DFT results

orthorhombic AsGe2In (Pmm2) by r2SCAN+rVV10 => ΔHf -0.13 eV/atom
rhombohedral C3Ga2V5 (R-3m) by r²SCAN => modulus of rigidity (G) 143 GPa, modulus of elasticity in tension 348 GPa
cubic Ba8O24Pb2Sb3Sn3 (Pm-3m) by r²SCAN => modulus of rigidity (G) 78 GPa, modulus of elasticity in tension 197 GPa
rhombohedral indium(II) sulfide (R3m) by HSE06+D3 => computed energy gap 1.67 eV; vs experiment: InS (orthorhombic, Pnnm): band gap 1.9 eV